{"compound": "Fe₃NiSi₄", "space_group": "R3", "system": "at 5 GPa", "method": "GAM", "magnetic moment [μB/atom]": 0.28}
{"compound": "GeBiSbTe₄", "system": "2D sheet", "method": "DFT-r2SCAN", "lattice constant a [Å]": 4.309, "lattice constant b [Å]": 7.479, "mean distance to the nearest neighbour [Å]": 2.993, "height between the outermost atoms [Å]": 10.95}
{"compound": "Ba₂NiAl", "space_group": "R3m", "method": "DFT-PBEsol", "density [g/cm³]": 4.310, "mean distance to the nearest neighbour [Å]": 2.904, "lattice constant a [Å]": 4.314, "lattice constant c [Å]": 25.84, "mean distance from the Ni site to its 3 nearest neighbours [Å]": 2.491}
{"compound": "Nb4CuTe8", "space_group": "F-43m", "system": "on the lattice of V4CuTe8", "method": "PET-OMat-S (machine-learned potential)", "bulk modulus [GPa]": 75}
{"compound": "ScAuTe₂", "space_group": "R-3m", "system": "on the lattice of ScInTe2", "method": "HISS", "remark": "doubtful", "calculated band gap [eV]": 0.31}
{"compound": "GaBPAs", "space_group": "R3m", "system": "+1.2% biaxial strain in the (0001) plane", "method": "DD-RSH-CAM", "calculated smallest direct gap [eV]": 1.728}
{"compound": "Ag₂CdSiSe₂Te₂", "space_group": "Fmm2", "system": "+1% biaxial strain in the (001) plane", "method": "DFT-HSE06", "calculated band gap [eV]": 0.90}
{"compound": "Pt2B", "space_group": "P4/mmm", "method": "DFT-r2SCAN", "bulk modulus [GPa]": 273}